We ran MACE-MPA-0 (machine-learned potential) on Ti₃Cr₂C₂N₃ in R3m, #160 and found that its E_form is -0.9 eV per atom.
When Li₂InICl₂ in I4̄2m, #121 is calculated with PET-MAD-S 1.6 (machine-learned potential), the E_form is -1.5 eV per atom.
When ZnGa₂Po₄ in Ama2, #40 is calculated with SOGGA (remark: doubtful: it includes the strain energy of another functional's geometry), the E_form is -0.1 eV per atom.
When stannite Cu₂ZnGeSe₄ in I4̄2m, #121 is calculated with SOGGA, the E_form is -0.3 eV per atom.
We ran MS1 on AuNi₂Sn₃ in P6₃/mmc, #194 (remark: doubtful: it includes the strain energy of another functional's geometry) and found that its E_form is -0.3 eV per atom.
We ran r²SCAN on Hf₂CBi in P6₃/mmc, #194 and found that its E_form is -0.7 eV per atom.
When Mg2Sc6N in Fm-3m is calculated with r²SCAN, the E_form is -0.5 eV per atom.
When Ba₂Ti₂O₅ in Pmmm, #47 is calculated with GGA-PBEsol, the E_form is -3.0 eV per atom.
We ran GGA-PBEsol on BaHgPb in P6₃/mmc, #194 and found that its E_form is -0.5 eV per atom.
When ordered MgS₀.₂₅Se₀.₇₅ in Pmn2₁, #31 is calculated with PET-OMat-S (machine-learned potential), the E_form is -1.3 eV per atom.
We ran GGA-PBEsol on NbCr4Mo2 in R-3m and found that its E_form is 0.1 eV per atom.
We ran MS0 on Co₃Ag₄Cu in P2/m, #10 (remark: doubtful: it includes the strain energy of another functional's geometry) and found that its E_form is 0.2 eV per atom.